Calculated properties

## the reaction cyclo[C(CHCH3)CHCHCHCH]* → cyclo[C(CCH3)CHCHCHCH]* + H* on Co/Si-terminated CoSi2(110)
harmonic transition-state theory on optB88-vdW//rev-vdW-DF2 results
remark: the same calculation in rev-vdW-DF2 missed its lab check on barriers
log₁₀ of the forward rate constant k_f (s⁻¹) at 200 °C: 2.6
log₁₀ of the forward rate constant k_f (s⁻¹) at 300 °C: 4.6
log₁₀ of the forward rate constant k_f (s⁻¹) at 400 °C: 6.1
log10 of the reactive uptake coefficient per gas-surface collision at T = 300 °C: 0.0

## Hf(NH)Cl3* → Hf(NH)Cl2* + Cl* on Hf/N-terminated HfN(100)
harmonic transition-state theory on optB88-vdW//rev-vdW-DF2 results
remark: the same calculation in rev-vdW-DF2 missed its lab check on barriers
log₁₀ of the forward rate constant k_f (s⁻¹) at 200 °C: 3.8
log₁₀ of the forward rate constant k_f (s⁻¹) at 300 °C: 5.4
log₁₀ of the forward rate constant k_f (s⁻¹) at 400 °C: 6.5
log10 of the reverse rate constant in s⁻¹ at 300 °C, per site at unit coverages: 10.9

## reaction Hf(CH3O)(MeCp)2(CH3)* → Hf(CH3O)(MeCp)(CH3)* + (MeCp)* on Si-terminated HfSi(210) (axes b < c < a)
harmonic transition-state theory on r²SCAN+rVV10//rev-vdW-DF2 results
remark: the same calculation in rev-vdW-DF2 missed its lab check on barriers; DFT didn't follow the whole path
log₁₀ of the forward rate constant k_f (s⁻¹) at 200 °C: 4.3
log₁₀ of the forward rate constant k_f (s⁻¹) at 300 °C: 6.1
log₁₀ of the forward rate constant k_f (s⁻¹) at 400 °C: 7.4
log10 of the reverse rate constant in s⁻¹ at 300 °C, per site at unit coverages: -5.9
log10 of the reactive uptake coefficient per gas-surface collision at T = 300 °C: 0.0

## reaction AlH3(N(CH3)3)* → AlH3* + N(CH3)3* on Al-terminated γ-TiAl(110) precovered with 6.6 I per nm², in-plane cell area 1.37 nm²
harmonic transition-state theory on rev-vdW-DF2 results
remark: this method missed its lab check on clean surfaces' barriers; the layer rearranges into a higher form than its reference, and a lower one may exist; it may split as it lands; the surface itself rearranges; may include a further rebuilding of the surface; no saddle, and the path may rise further; may be too fast, as any rise to the separated fragments isn't counted
log₁₀ of the forward rate constant k_f (s⁻¹) at 200 °C: 3.0
log₁₀ of the forward rate constant k_f (s⁻¹) at 300 °C: 4.9
log₁₀ of the forward rate constant k_f (s⁻¹) at 400 °C: 6.3

## the reaction Ru(CH3)Cp(CO)2* → RuCp(CO)2* + CH3* on Ru(0001) precovered with 6.3 CH3 per nm², 1.59 nm² cell
harmonic transition-state theory on optB88-vdW//rev-vdW-DF2 results
remark: the same calculation in rev-vdW-DF2 missed its lab check on clean surfaces' barriers; the layer rearranges into a higher form than its reference, and a lower one may exist; the search may have missed a lower arrangement of the layer; may be too fast, as any rise to the separated fragments isn't counted
log₁₀ of the forward rate constant k_f (s⁻¹) at 200 °C: 3.9
log₁₀ of the forward rate constant k_f (s⁻¹) at 300 °C: 5.4
log₁₀ of the forward rate constant k_f (s⁻¹) at 400 °C: 6.5

## Si3H8* + Cl* → SiH3SiH2SiH2* + HCl* at the Si-terminated (110) facet of Mo3Si with 8.9 Cl per nm² already preadsorbed, in-plane cell area 1.35 nm²
harmonic transition-state theory on r²SCAN+rVV10//rev-vdW-DF2 results
remark: the same calculation in rev-vdW-DF2 missed its lab check on clean surfaces' barriers; the layer rearranges into a higher form than its reference, and a lower one may exist; the barrier may be too high, as the path starts above the reactants' lowest state
log10 of the forward rate constant in site⁻¹ s⁻¹ at 200 °C and unit coverages: -27.5
log10 of the forward rate constant in site⁻¹ s⁻¹ at 300 °C and unit coverages: -21.0
log10 of the forward rate constant in site⁻¹ s⁻¹ at 400 °C and unit coverages: -16.5

## the reaction PO* → O* + P* on Rh(100)
harmonic transition-state theory on optB88-vdW//rev-vdW-DF2 results
remark: the same calculation in rev-vdW-DF2 missed its lab check on barriers
log₁₀ of the forward rate constant k_f (s⁻¹) at 200 °C: -3.3
log₁₀ of the forward rate constant k_f (s⁻¹) at 300 °C: -0.5
log₁₀ of the forward rate constant k_f (s⁻¹) at 400 °C: 1.5
log10 of the reverse rate constant in s⁻¹ at 300 °C, per site at unit coverages: -0.3

## CoCl2* → CoCl* + Cl* on Co/Si-terminated CoSi(100) with 6.8 preadsorbed CH3 per nm², in-plane cell area 1.17 nm²
harmonic transition-state theory on r²SCAN+rVV10//rev-vdW-DF2 results
remark: the same calculation in rev-vdW-DF2 missed its lab check on clean surfaces' barriers; the layer rearranges into a higher form than its reference, and a lower one may exist; the barrier may be too high, as the path starts above the reactants' lowest state; the energy of spin polarization is rev-vdW-DF2's; the slab's lower magnetic state isn't used
log₁₀ of the forward rate constant k_f (s⁻¹) at 200 °C: 3.9
log₁₀ of the forward rate constant k_f (s⁻¹) at 300 °C: 5.6
log₁₀ of the forward rate constant k_f (s⁻¹) at 400 °C: 6.7

## reaction CO* → C* + O* on Si-terminated ZrSi2(021) (axes c < a < b)
harmonic transition-state theory on r²SCAN+rVV10//rev-vdW-DF2 results
remark: the same calculation in rev-vdW-DF2 missed its lab check on barriers
log₁₀ of the forward rate constant k_f (s⁻¹) at 200 °C: 2.3
log₁₀ of the forward rate constant k_f (s⁻¹) at 300 °C: 3.9
log₁₀ of the forward rate constant k_f (s⁻¹) at 400 °C: 5.1
log10 of the reverse rate constant in s⁻¹ at 300 °C, per site at unit coverages: -12.3
log10 of the reactive uptake coefficient per gas-surface collision at T = 300 °C: -2.3

## dissociation of adsorbed MoOBr4 into MoBr4* and O* on Si-terminated Mo5Si3(110)
harmonic transition-state theory on rev-vdW-DF2 results
remark: this method missed its lab check on barriers; the barrier may be far too high, as the path may not begin at the reactant's lowest pose
log₁₀ of the forward rate constant k_f (s⁻¹) at 200 °C: 4.3
log₁₀ of the forward rate constant k_f (s⁻¹) at 300 °C: 5.8
log₁₀ of the forward rate constant k_f (s⁻¹) at 400 °C: 6.9
log10 of the reverse rate constant in s⁻¹ at 300 °C, per site at unit coverages: 2.6
log10 of the reactive uptake coefficient per gas-surface collision at T = 300 °C: 0.0

## Si2Cl6* → SiCl2SiCl3* + Cl* on Ni/Si-terminated NiSi(111) with 0.6 iPr-dad per nm², 1.54 nm² cell, iPr-dad: 1,4-diisopropyl-1,4-diazabutadiene
harmonic transition-state theory on optB88-vdW//rev-vdW-DF2 results
remark: the same calculation in rev-vdW-DF2 missed its lab check on clean surfaces' barriers; may be too fast, as any rise to the separated fragments isn't counted
log₁₀ of the forward rate constant k_f (s⁻¹) at 200 °C: 6.6
log₁₀ of the forward rate constant k_f (s⁻¹) at 300 °C: 7.7
log₁₀ of the forward rate constant k_f (s⁻¹) at 400 °C: 8.4
log10 of the unblocked reaction probability per gas-surface encounter at 300 °C (no blocking by the layer): -2.1

## reaction Si2H6* → 2 SiH3* on Si-terminated tetragonal WSi2(112) precovered with 9.6 CO per nm², in-plane cell area 1.24 nm²
harmonic transition-state theory on rev-vdW-DF2 results
remark: this method missed its lab check on clean surfaces' barriers; the surface itself rearranges; the layer rearranges into a lower form than its reference; an adsorbed state may be short-lived; the layer has a lower arrangement that the search missed; the saddle has no imaginary mode on a rigid slab; counts from the reactant's rearranged layer; the top may be too high, as its layer is in a higher form than the reactant's; the search may have missed a lower arrangement of the layer; may include a further rebuilding of the surface; the layer is metastable; DFT didn't follow the whole path
log₁₀ of the forward rate constant k_f (s⁻¹) at 200 °C: -9.2
log₁₀ of the forward rate constant k_f (s⁻¹) at 300 °C: -5.7
log₁₀ of the forward rate constant k_f (s⁻¹) at 400 °C: -3.3

## the reaction CH3OH* → CH2OH* + H* on Mo(110) precovered with 7.1 CO per nm², 1.12 nm² cell
harmonic transition-state theory on r²SCAN+rVV10//rev-vdW-DF2 results
remark: the same calculation in rev-vdW-DF2 missed its lab check on clean surfaces' barriers
log₁₀ of the forward rate constant k_f (s⁻¹) at 200 °C: 6.2
log₁₀ of the forward rate constant k_f (s⁻¹) at 300 °C: 7.2
log₁₀ of the forward rate constant k_f (s⁻¹) at 400 °C: 8.0
log10 of the reverse rate constant in s⁻¹ at 300 °C, per site at unit coverages: 5.2

## the reaction ZrBr* → Zr* + Br* on Al-terminated D023-ZrAl3(110)
harmonic transition-state theory on r²SCAN+rVV10//rev-vdW-DF2 results
remark: the same calculation in rev-vdW-DF2 missed its lab check on barriers
log₁₀ of the forward rate constant k_f (s⁻¹) at 200 °C: -0.6
log₁₀ of the forward rate constant k_f (s⁻¹) at 300 °C: 1.6
log₁₀ of the forward rate constant k_f (s⁻¹) at 400 °C: 3.2
log10 of the reverse rate constant in s⁻¹ at 300 °C, per site at unit coverages: 8.2

## AlH(CH3)2* → Al(CH3)2* + H* on Al/Sc-terminated Al3Sc(111) with 2.5 Me-amd per nm², 2.03 nm² cell, Me-amd: N,N'-dimethylacetamidinate
harmonic transition-state theory on optB88-vdW//rev-vdW-DF2 results
remark: the same calculation in rev-vdW-DF2 missed its lab check on clean surfaces' barriers
log₁₀ of the forward rate constant k_f (s⁻¹) at 200 °C: 12.4
log₁₀ of the forward rate constant k_f (s⁻¹) at 300 °C: 12.5
log₁₀ of the forward rate constant k_f (s⁻¹) at 400 °C: 12.6
log10 of the reverse rate constant in s⁻¹ at 300 °C, per site at unit coverages: 10.1
log10 of the unblocked reaction probability per gas-surface encounter at 300 °C (no blocking by the layer): 0.0

## the reaction SiCl2N(CH3)2* → N(CH3)2* + SiCl2* on Si/Ti-terminated Ti5Si3(0001)
harmonic transition-state theory on RPBE//rev-vdW-DF2 results
remark: the program warned about an electronic state
log₁₀ of the forward rate constant k_f (s⁻¹) at 200 °C: 0.4
log₁₀ of the forward rate constant k_f (s⁻¹) at 300 °C: 2.8
log₁₀ of the forward rate constant k_f (s⁻¹) at 400 °C: 4.5
log10 of the reverse rate constant in s⁻¹ at 300 °C, per site at unit coverages: 2.3

## dissociation of adsorbed CH3C(CH2)NCHCHN into CH2C(CH2)NCHCHN* and H* on Al-terminated NiAl(100)
harmonic transition-state theory on r²SCAN+rVV10//rev-vdW-DF2 results
remark: the same calculation in rev-vdW-DF2 missed its lab check on barriers
log₁₀ of the forward rate constant k_f (s⁻¹) at 200 °C: 2.4
log₁₀ of the forward rate constant k_f (s⁻¹) at 300 °C: 4.2
log₁₀ of the forward rate constant k_f (s⁻¹) at 400 °C: 5.5
log10 of the reverse rate constant in s⁻¹ at 300 °C, per site at unit coverages: -1.8

## surface reaction IrO(chd)(ads) → IrO(ads) + chd(ads) on Ir(111), chd: 1,3-cyclohexadiene
harmonic transition-state theory on optB88-vdW//rev-vdW-DF2 results
remark: the same calculation in rev-vdW-DF2 missed its lab check on barriers; an adsorbate's ring lies on the surface, and has nearly left its metal
log₁₀ of the forward rate constant k_f (s⁻¹) at 200 °C: -2.4
log₁₀ of the forward rate constant k_f (s⁻¹) at 300 °C: 0.2
log₁₀ of the forward rate constant k_f (s⁻¹) at 400 °C: 2.0

## SiH3N(CH3)2* → SiH2N(CH3)2* + H* step on IrSi(011) with Si termination, axes b < a < c, and 7.6 Cl per nm² preadsorbed, in-plane cell area 1.57 nm²
harmonic transition-state theory on rev-vdW-DF2 results
remark: this method missed its lab check on clean surfaces' barriers; it may split as it lands; the layer rearranges into a higher form than its reference, and a lower one may exist; may be too fast, as any rise to the separated fragments isn't counted
log₁₀ of the forward rate constant k_f (s⁻¹) at 200 °C: 4.6
log₁₀ of the forward rate constant k_f (s⁻¹) at 300 °C: 5.4
log₁₀ of the forward rate constant k_f (s⁻¹) at 400 °C: 6.0

## reaction Sc(Me-amd)Cp2* + H* → Sc(Me-amd)(Cp)* + CpH* on Sc/Si-terminated ScSi(010) (axes c < a < b), Me-amd: N,N'-dimethylacetamidinate
harmonic transition-state theory on optB88-vdW//rev-vdW-DF2 results
remark: the same calculation in rev-vdW-DF2 missed its lab check on barriers; an adsorbate's ring lies on the surface, and has nearly left its metal; the path may rise further; only an estimate, as no saddle converged
log10 of the forward rate constant in site⁻¹ s⁻¹ at 200 °C and unit coverages: -9.8
log10 of the forward rate constant in site⁻¹ s⁻¹ at 300 °C and unit coverages: -5.8
log10 of the forward rate constant in site⁻¹ s⁻¹ at 400 °C and unit coverages: -2.9

## the reaction Al(CH3)2Cl* → Al(CH3)2* + Cl* on Al/Co-terminated CoAl(110) precovered with 6.6 CO per nm², 0.91 nm² cell
harmonic transition-state theory on optB88-vdW//rev-vdW-DF2 results
remark: the same calculation in rev-vdW-DF2 missed its lab check on clean surfaces' barriers; may be too fast, as any rise to the separated fragments isn't counted
log₁₀ of the forward rate constant k_f (s⁻¹) at 200 °C: 5.4
log₁₀ of the forward rate constant k_f (s⁻¹) at 300 °C: 6.7
log₁₀ of the forward rate constant k_f (s⁻¹) at 400 °C: 7.6

## the reaction AlH(CH3)2* → Al(CH3)2* + H* on Al-terminated RuAl(100) precovered with 22.3 Ru per nm², 1.07 nm² cell
harmonic transition-state theory on rev-vdW-DF2 results
remark: this method missed its lab check on clean surfaces' barriers; a bond is so stretched that an adsorbate may be little more than its pieces; the program warned about an electronic state; an adsorbed state may be short-lived; it may split as it lands; the layer has a lower arrangement that the search missed; the layer is metastable
log₁₀ of the forward rate constant k_f (s⁻¹) at 200 °C: 13.0
log₁₀ of the forward rate constant k_f (s⁻¹) at 300 °C: 13.1
log₁₀ of the forward rate constant k_f (s⁻¹) at 400 °C: 13.1

## AlI3* dissociation to AlI2* and I* on the Al/Rh-terminated RhAl(110) surface at a preadsorbed Al coverage of 15.8 nm⁻², in-plane cell area 1.01 nm²
harmonic transition-state theory on RPBE//rev-vdW-DF2 results
remark: the surface itself rearranges; may be too fast, as any rise to the separated fragments isn't counted
log₁₀ of the forward rate constant k_f (s⁻¹) at 200 °C: 11.0
log₁₀ of the forward rate constant k_f (s⁻¹) at 300 °C: 11.2
log₁₀ of the forward rate constant k_f (s⁻¹) at 400 °C: 11.4
log10 of the reactive uptake coefficient per gas-surface collision at T = 300 °C: 0.0

## reaction Cu(acac)2* → Cu(CH3C(O)CHC(CH2)O)(acac)* + H* on Al-terminated θ-CuAl2(001) precovered with 16.4 H per nm², 1.83 nm² cell, acac: acetylacetonate
harmonic transition-state theory on r²SCAN+rVV10//rev-vdW-DF2 results
remark: the same calculation in rev-vdW-DF2 missed its lab check on clean surfaces' barriers; the surface itself rearranges; the layer rearranges into a higher form than its reference, and a lower one may exist; the barrier may be too high, as the path starts above the reactants' lowest state; may include a further rebuilding of the surface; may be too fast, as any rise to the separated fragments isn't counted
log₁₀ of the forward rate constant k_f (s⁻¹) at 200 °C: -6.9
log₁₀ of the forward rate constant k_f (s⁻¹) at 300 °C: -3.6
log₁₀ of the forward rate constant k_f (s⁻¹) at 400 °C: -1.2